Computed values

K$_2$Fe$_4$O$_7$ [P$\bar{3}$1m] (element: Fe) was studied in PBEsol+U+V (U and V by linear response), where its largest atomic magnetic moment from PBEsol+U+V equals 3.92 μ_B.

Within PBEsol+U+V (U and V by linear response), BaYCuFeO5 [P4mm] (element: Fe) is found to have a largest atomic magnetic moment from PBEsol+U+V of 3.62 μ_B.

Within PBEsol+U+V (U and V by linear response), crednerite CuMnO$_2$ (element: Mn) is found to have a largest atomic magnetic moment from PBEsol+U+V of 3.45 μ_B.